Calculated properties

We ran MACE-MPA-0 (machine-learned potential) on a neutral Ge-on-Sn antisite (GeSn) in orthorhombic GeSnO<sub>4</sub> (space group Cmmm) (24-atom cell, chemical potentials of the pure elements) and found that its energy of formation is 0.2 eV.
When a neutral Ge vacancy defect (VGe) in trigonal magnesium germanium nitride (space group P3m1) (biaxially strained by +2% in the (0001) plane (ordered-cell indices), supercell of 36 atoms, chemical potentials of the pure elements) is calculated with PBEsol, the energy of formation is 6.5 eV.
We ran PBE on a neutral C interstitial (C<sub>i</sub>) in cubic copper (space group Fm-3m) (27-atom cell, chemical potentials of the pure elements) (remark: doubtful: it includes the strain energy of another functional's geometry) and found that its energy of formation is 3.1 eV.
When a neutral Si vacancy defect (VSi) (next to 4 Sn) in rhombohedral SiSn (space group R-3m) (supercell size: 32 atoms, chemical potential limit: Si-rich) is calculated with PBEsol (remark: doubtful), the energy of formation is 1.2 eV.
We ran MACE-MPA-0 (machine-learned potential) on a neutral N vacancy in wurtzite AlN (space group P63mc) (36-atom cell, Al-rich) and found that its energy of formation is 2.5 eV.
We ran PBE on a neutral Nb vacancy (site 2 of 2) in LaYNb2O8 (space group C2) (24-atom cell, from the pure elements) and found that its energy of formation is 16.7 eV.
We ran r²SCAN+rVV10 on a neutral Sb vacancy defect (VSb) in trigonal Ga<sub>4</sub>SbAs<sub>3</sub> (space group P3m1) (32-atom cell, chemical potentials of the pure elements) (remark: doubtful: it includes the strain energy of another functional's geometry) and found that its energy of formation is 2.6 eV.
We ran PBE+D3(BJ) on a neutral Ta vacancy defect (VTa) (site 2 of 2) in orthorhombic Ta<sub>2</sub>WMoS<sub>8</sub> (space group Pmm2) (24-atom cell, chemical potentials of the pure elements) and found that its energy of formation is 6.7 eV.
When a neutral Se vacancy defect (VSe) (site 3 of 3) in trigonal Ga<sub>4</sub>Se<sub>3</sub>S (space group P3m1) (32-atom cell, chemical potentials of the pure elements) is calculated with PBE+D3(BJ), the energy of formation is 2.8 eV.
When a neutral Sn vacancy defect (VSn) (site 1 of 2) in monoclinic Sn<sub>2</sub>Si<sub>3</sub>Ge<sub>5</sub> (space group Cm) (30-atom cell, chemical potentials of the pure elements) is calculated with MACE-MPA-0 (machine-learned potential), the energy of formation is 0.7 eV.
When a neutral Al vacancy (next to 3 Al, 3 Cu, 2 Ni and 3 Pt) in PtNiCuAl2 (space group P3m1) (30-atom cell, from the pure elements) is calculated with PBEsol, the energy of formation is 3.1 eV.
We ran PBE on a neutral Na-on-Rb antisite (NaRb) in monoclinic RbNaH<sub>2</sub>O<sub>2</sub> (space group Pm) (48-atom cell, chemical potentials of the pure elements) and found that its energy of formation is 0.1 eV.
When a neutral S vacancy defect (VS) (site 4 of 4) in hexagonal NbMo<sub>3</sub>S<sub>8</sub> (space group P-6m2) (36-atom cell, chemical potentials of the pure elements) is calculated with PBE+D3(BJ), the energy of formation is 2.8 eV.
When a neutral H interstitial (H<sub>i</sub>) in hexagonal In<sub>6</sub>GaSb (space group P-6m2) (24-atom cell, chemical potentials of the pure elements) is calculated with SevenNet-l3i5 (machine-learned potential), the energy of formation is 0.2 eV.
When a neutral Mo vacancy (site 2 of 3) in WMo5 (space group P4/mmm) (24-atom cell, Mo-rich) is calculated with PET-OMAD-S (machine-learned potential), the energy of formation is 3.1 eV.
We ran r²SCAN on a neutral C vacancy (next to 5 Nb and 1 Ta) in TaNb2C3 (space group I4/mmm) (30-atom cell, from the pure elements) and found that its energy of formation is 0.5 eV.
We ran PET-OMAD-S (machine-learned potential) on a neutral Sn vacancy defect (VSn) in rhombohedral Li<sub>4</sub>Cd<sub>2</sub>PbSn (space group R-3m) (32-atom cell, chemical potentials of the pure elements) and found that its energy of formation is 1.1 eV.
We ran WC on a neutral Ca vacancy in calcite CaCO3 (space group R-3c) (40-atom cell, from the pure elements) (remark: doubtful: it includes the strain energy of another functional's geometry) and found that its energy of formation is 10.3 eV.
We ran SevenNet-l3i5+D3(BJ) (machine-learned potential) on a neutral Cu vacancy defect (VCu) in trigonal AlCu<sub>2</sub>InO<sub>4</sub> (space group P-3m1) (32-atom cell, chemical potentials of the pure elements) and found that its energy of formation is 1.0 eV.
When a neutral Pt vacancy defect (VPt) in tetragonal FeCo<sub>2</sub>PtNi<sub>4</sub> (space group P-4m2) (32-atom cell, chemical potentials of the pure elements) is calculated with PET-OMat-S (machine-learned potential), the energy of formation is 2.0 eV.
When a neutral Al vacancy defect (VAl) (site 3 of 4) in monoclinic Al<sub>4</sub>N<sub>3</sub>P (space group Pm) (biaxially strained by +1.5% in the (001) plane (ordered-cell indices), supercell of 32 atoms, chemical potentials of the pure elements) is calculated with LDA (remark: doubtful: it includes the strain energy of another functional's geometry), the energy of formation is 5.2 eV.
We ran PBEsol on a neutral C vacancy defect (VC) (next to 3 Ga and 1 Nb) in hexagonal GaNbC<sub>2</sub> (space group P6<sub>3</sub>mc) (32-atom cell, chemical potentials of the pure elements) and found that its energy of formation is 0.4 eV.
When a neutral Zn vacancy defect (VZn) (next to 3 S and 1 Se) in trigonal Zn<sub>2</sub>SSe (space group P3m1) (referenced to the elemental phases, 36 atoms per supercell, biaxial ε<sub>∥</sub> = +1% in (0001)) is calculated with MS2 (remark: doubtful: it includes the strain energy of another functional's geometry), the energy of formation is 3.8 eV.
When a neutral I vacancy defect (VI) (site 2 of 2) in tetragonal Cs<sub>2</sub>SnBrI<sub>5</sub> (space group I4mm) (36-atom cell, chemical potentials of the pure elements) is calculated with PET-OMat-S (machine-learned potential), the energy of formation is 0.5 eV.